Simulation summary

With GGA-PBEsol, we obtain for an oxygen atom occupying a nitrogen lattice site in Ti7GaN2 in Fm-3m, #225 (1 of 8 replaced) a substitution energy E_sub of -1.69 eV.
Calculations on a palladium atom occupying a gold lattice site in La6Ir2CoAu in R3, #146 (1 of 4 replaced) with GGA-PBEsol yield a substitution energy E_sub of -0.08 eV.
Calculations on a tellurium atom occupying a sulfur lattice site (site 2 of 2) in Y8C3NS4 in R-3m, #166 (1 of 8 replaced) with vdW-DF3-opt2 (remark: doubtful: it includes the strain energy of another functional's geometry) yield a substitution energy E_sub of 2.75 eV.
Calculations on a tin atom occupying an indium lattice site (site 6 of 6) in In6GaAs7 in Cm, #8 (1 of 18 replaced) with LDA (remark: doubtful: it includes the strain energy of another functional's geometry) yield a substitution energy E_sub of 0.64 eV.